Computed values

Compound & Space group & System & Functional & Remark & Result \\
\hline
HgCuSI & #33 & point defect Cu$_{\mathrm{S}}$[0], 32-atom cell & r2SCAN meta-GGA & - & mean outward shift of the defect site's first shell of neighbours -0.382 Å; largest shift of a host atom 1.207 Å \\
ZrTl$_{4}$Te$_{4}$ & #12 & point defect O$_{\mathrm{i}}$[0], 27-atom cell, from the pure elements & HSE06 hybrid DFT & doubtful: it includes the strain energy of another functional's geometry & formation energy -1.85 eV \\
Sn$_{2}$Ca$_{6}$O & #225 & point defect Mn$_{\mathrm{Sn}}$, 1 in 8 & r2SCAN meta-GGA & doubtful & substitution energy 3.65 eV \\
Ga$_{6}$YCa$_{2}$ & - & slab model of the (10-10) surface, about 13 Å thick ({11-20} on the underlying hexagonal axes), with Sr for the outermost Ca & DFT (PBEsol) & - & work function 3.66 eV \\
Ga$_{3}$MgCa$_{4}$ & #123 & point defect Al$_{\mathrm{Ga}}$ (site 1 of 3), 1 in 12 & HSE06 hybrid DFT & - & density of states within about 0.4 eV of the Fermi level 0.382 states/eV per atom \\
VBiSrO$_{5}$ & #2 & point defect F$_{\mathrm{O}}$ (site 3 of 5), 1 in 20 & HSE06 hybrid DFT & - & lattice constant a 5.847 Å; lattice constant b 7.164 Å; lattice constant c 7.154 Å; mean distance from the doped site to its 2 nearest neighbours 2.365 Å; change in volume per atom -0.695 % \\
MoVN$_{2}$ & #187 & point defect Sb$_{\mathrm{V}}$, 1 in 9 & HISS & - & density of states within about 0.4 eV of the Fermi level 0.322 states/eV per atom \\
Sn$_{3}$GeSi$_{10}$ & #8 & point defect Ge$_{\mathrm{Si}}$[0] (site 2 of 10), 42-atom cell, from the pure elements & PET-MAD-S 1.6 (machine-learned potential) & - & formation energy -0.08 eV \\
AlInNi$_{2}$Pd$_{2}$Ti$_{2}$ & #115 & point defect V$_{\mathrm{Ti}}$[0] (8-fold site), 32-atom cell, from the pure elements & DFT (PBEsol) & - & formation energy 2.23 eV \\
Mo$_{2}$SSe$_{2}$Te & #12 & freestanding sheet, 2 layers & HSEsol & - & computed band gap 1.60 eV \\
Sc$_{4}$TeSe$_{3}$ & #47 & point defect V$_{\mathrm{Se}}$[0] (site 1 of 2), 32-atom cell & HSEsol & - & density of states within about 0.4 eV of the Fermi level 0.525 states/eV per atom \\
CuNi$_{3}$ & #166 & - & PBEsol+SOC & - & magnetic moment 0.37 μB per atom \\
Cd$_{7}$ZnSeTe$_{7}$ & #25 & - & DFT (PBEsol) & - & onset of strong absorption (10 per μm) 2.069 eV; reflectance at 589 nm 31.95 %; refractive index at 589 nm 3.519; refractive index at 193 nm 1.238 \\
AlCu$_{2}$Ba & #59 & (0 1 0) surface plane, 3.5 Å film & DFT (PBEsol) & doubtful & density of states within about 0.2 eV of the Fermi level 0.796 states/eV per atom \\
Cr3Si-type AlNb$_{3}$ & - & point defect Ru$_{\mathrm{Nb}}$, 1 in 24 & r2SCAN meta-GGA & - & density of states within about 0.4 eV of the Fermi level 1.097 states/eV per atom \\
LiBC & #194 & point defect Cd$_{\mathrm{B}}$, 1 in 18 & DFT-LDA & - & computed gap between filled and empty levels 0.000 eV \\
GaIn$_{2}$As$_{2}$Sb & #164 & (10-10) surface plane, 10.2 Å film & DFT (PBEsol) & doubtful & density of states within about 0.2 eV of the Fermi level 0.352 states/eV per atom \\
HgCu$_{2}$SiS$_{4}$ & #31 & point defect Se$_{\mathrm{Hg}}$, 1 in 4 & HSE06 hybrid DFT & - & substitution energy 2.90 eV \\
Al$_{4}$CdAs$_{4}$Se & #8 & - & DFT (PBEsol) & - & volume 23.8 Å³ per atom \\
Al$_{2}$NbZr$_{3}$C$_{2}$ & #156 & point defect Zr$_{\mathrm{Nb}}$[0], 32-atom cell & r²SCAN+SOC & - & density of states within about 0.4 eV of the Fermi level 0.356 states/eV per atom \\
GaAl4P2As3 & I-4m2 & (100) surface, 7.9 Å film & r²SCAN+rVV10 & doubtful: it includes the strain energy of another functional's geometry & surface energy 1.01 J/m² \\
NbTa$_{2}$Hf$_{3}$C$_{6}$ & #2 & - & HSE06 hybrid DFT & - & density of states within about 0.4 eV of the Fermi level 0.227 states/eV per atom \\
CsRbS$_4$Sb$_2$ & C2 & (100) surface, thickness t = 7.9 Å & HSEsol & - & ionization energy 4.49 eV \\
Nb$_{2}$Ta$_{8}$C$_{5}$ & #2 & point defect V$_{\mathrm{Ta}}$[0] (site 2 of 4), 30-atom cell, from the pure elements & BEEF-vdW & doubtful: it includes the strain energy of another functional's geometry & formation energy 5.25 eV \\